crystal	system	theory	remark	change in the ferromagnetic slab's spin moment on coating [μB per molecule]
clean Co(0001)	ordered monolayer of the sulfonic acid C8H18O3S (R-SO3H → RSO3* + ½ H2, R = octyl), 3.17 molecules/nm², 1 per cell	rev-vdW-DF2	not checked against measurements; uncertain by about 0.2 μB	0.0